MACE-MPA-0 (machine-learned potential) predicts that ordered Ta₁.₅Nb₁.₅Pb (R32, no. 155) has an E_form of 0.16 eV per atom.